Simulation summary

Compound, Space group, Case, Functional, Remark, Result
LaInPo2(010) slab, "Amm2, No. 38", 8.9 Å thick film, DFT-r2SCAN, -, calculated band gap 0.98 eV
CaMgLa2, P4/mmm, "Ta substituting for Ca, 1 in 8", DFT-PBEsol, -, density of states N(E) averaged over approximately E_F ± 0.4 eV 1.255 states/eV per atom
Zr4GaSi(101) slab, "P4/mcc, No. 124", 8.3 Å thick film, r2SCAN+SOC, -, density of states N(E) averaged over approximately E_F ± 0.2 eV 0.876 states/eV per atom
KClF2, R-3m, "(11-20) surface, 8.6 Å film", PET-MAD-S 1.6+D3(BJ) (machine-learned potential), -, surface energy σ 0.23 J m-2
Y2CuTe, -, "(010)-oriented film, film thickness ~11 Å, plane indexed on the ordered lattice, Se replacing the outermost Te atoms", WC, -, density of states N(E) averaged over approximately E_F ± 0.2 eV 0.727 states/eV per atom
NbWB, Cmcm, "(100) surface, 8.1 Å film", DFT-r2SCAN, -, vacuum work function 4.19 eV
ordered W0.4Mo0.6S1.8Se0.2, "Cm, No. 8", "atomically thin sheet, 2 monolayers", r2SCAN+D3(BJ), doubtful, valence band maximum below the vacuum level 5.38 eV
In2Ga6AsSb7, Cm, "neutral Ga vacancy (site 5 of 6), 48-atom cell", DFT-PBEsol, "doubtful: the moment doesn't fit the electron count, so bands are partly filled on this k-mesh", net spin magnetization integrated over the cell 0.778 μB; maximum atom-resolved spin moment 0.083 μB